formula; space group; case; functional; remark; hole mass (harmonic mean over directions) [m_e]
SeS; P1; at 1.5 GPa; MGGAC; doubtful; 0.590